First-principles data

r2SCAN run on lautite (AsCuS) finished: shortest As–S bond length = 2.27 Å, shortest Cu–S bond length = 2.27 Å
r2SCAN run on chalcopyrite-type zinc tin diphosphide finished: shortest Zn–P bond length = 2.38 Å, shortest Sn–P bond length = 2.52 Å
r2SCAN+rVV10 run on NiSe2Te [P21, no. 4] finished: shortest Ni–Se bond length = 2.26 Å, shortest Ni–Te bond length = 2.43 Å
r2SCAN run on CDyFe2Si [Cmcm, no. 63] finished: shortest Fe–C bond length = 1.82 Å, shortest Fe–Si bond length = 2.37 Å, shortest Dy–C bond length = 2.56 Å
r2SCAN+rVV10 run on C14H14Cl2CuN2 [P-1, no. 2] finished: shortest H–C bond length = 1.08 Å, shortest N–C bond length = 1.29 Å, C–C nearest-neighbor distance = 1.39 Å, shortest N–Cu bond length = 1.97 Å, shortest Cu–Cl bond length = 2.21 Å
r2SCAN+rVV10 run on Mg3Se2Te [Cc, no. 9] finished: shortest Mg–Se bond length = 2.57 Å, shortest Mg–Te bond length = 2.76 Å
r2SCAN run on BaCo2GdO5 [P4/mmm, no. 123] finished: shortest Co–O bond length = 1.89 Å, shortest Gd–O bond length = 2.42 Å, shortest Ba–O bond length = 2.76 Å
r2SCAN+rVV10 run on Ba2Pt [P-3m1] finished: shortest Ba–Pt bond length = 3.11 Å
r2SCAN+rVV10 run on C14H20Br3IN2 [C2/c, no. 15] finished: shortest H–N bond length = 1.04 Å, shortest C–H bond length = 1.08 Å, shortest C–N bond length = 1.35 Å, shortest H–Br bond length = 2.26 Å, shortest I–Br bond length = 2.72 Å
r2SCAN+rVV10 run on BaSn2As2 [R-3m] finished: shortest Sn–As bond length = 2.81 Å, shortest Ba–As bond length = 3.27 Å
r2SCAN run on α-beryllia finished: shortest Be–O bond length = 1.64 Å
r2SCAN+U run on murdochite-type MnNi6O8 finished: shortest Mn–O bond length = 1.91 Å, shortest Ni–O bond length = 2.08 Å
r2SCAN run on MgS (magnesium sulphide) [F-43m, no. 216] finished: shortest Mg–S bond length = 2.45 Å
r2SCAN+rVV10 run on Ag3Br8Sb [R-3m, no. 166] finished: shortest Ag–Br bond length = 2.67 Å, shortest Sb–Br bond length = 2.74 Å
r2SCAN run on SrGeO3 (strontium metagermanate) [P-1, no. 2] finished: shortest Ge–O bond length = 1.71 Å, shortest Sr–O bond length = 2.43 Å
r2SCAN run on SrGa2O4 (strontium gallate) [P21/c, no. 14] finished: shortest Ga–O bond length = 1.83 Å, shortest Sr–O bond length = 2.46 Å
r2SCAN+rVV10 run on BiO3Tl3 [P21/m, no. 11] finished: shortest Bi–O bond length = 2.16 Å, shortest Tl–O bond length = 2.38 Å
r2SCAN+U run on Cs2Ni(NO3)4 [P-1] finished: shortest N–O bond length = 1.22 Å, shortest Ni–O bond length = 2.01 Å, shortest Cs–O bond length = 3.06 Å
r2SCAN run on B2In2Ir5Zn [P4/mbm, no. 127] finished: shortest Ir–B bond length = 2.17 Å, shortest Ir–Zn bond length = 2.63 Å, shortest In–B bond length = 2.65 Å
r2SCAN+rVV10 run on AuBiCl4 [C2/c, no. 15] finished: shortest Au–Cl bond length = 2.28 Å, shortest Bi–Cl bond length = 2.70 Å
r2SCAN+rVV10 run on As2CsKPb2 [P3m1, no. 156] finished: shortest Pb–As bond length = 2.82 Å, shortest K–As bond length = 3.24 Å, shortest Cs–As bond length = 3.48 Å
r2SCAN+rVV10 run on DyGeI2Tm [R3m, no. 160] finished: shortest Tm–Ge bond length = 2.84 Å, shortest Dy–Ge bond length = 2.87 Å, shortest Tm–I bond length = 3.11 Å, shortest Dy–I bond length = 3.14 Å
r2SCAN run on As2BaPt [Cmcm, no. 63] finished: shortest Pt–As bond length = 2.55 Å, shortest Ba–As bond length = 3.41 Å
r2SCAN run on Al4O9Sr3 [P-1, no. 2] finished: shortest Al–O bond length = 1.73 Å, shortest Sr–O bond length = 2.37 Å
r2SCAN run on Ca2NiNbO6 [P21/m] finished: shortest Ni–O bond length = 1.95 Å, shortest Nb–O bond length = 1.96 Å, shortest Ca–O bond length = 2.30 Å
r2SCAN+U run on AgCoO4P [P-1, no. 2] finished: shortest P–O bond length = 1.52 Å, shortest Co–O bond length = 2.00 Å, shortest Ag–O bond length = 2.22 Å
r2SCAN run on Al6C3N2 [R-3m, no. 166] finished: shortest Al–N bond length = 1.81 Å, shortest Al–C bond length = 1.92 Å
r2SCAN run on shandite Ni3Pb2S2 finished: shortest Ni–S bond length = 2.17 Å, shortest Ni–Pb bond length = 2.79 Å
r2SCAN run on A-type yttrium(III) oxide finished: shortest Y–O bond length = 2.20 Å
r2SCAN run on Ba6Sr2Mg [C2/m] finished: shortest Sr–Mg bond length = 3.62 Å, shortest Ba–Mg bond length = 3.91 Å, shortest Ba–Sr bond length = 4.25 Å, Ba–Ba nearest-neighbor distance = 4.38 Å
r2SCAN run on Cl5O2U2 [Cmmm, no. 65] finished: shortest U–O bond length = 2.05 Å, shortest U–Cl bond length = 2.73 Å
r2SCAN run on AgF11PdZr2 [C2/m, no. 12] finished: shortest Zr–F bond length = 1.95 Å, shortest Pd–F bond length = 2.17 Å, shortest Ag–F bond length = 2.35 Å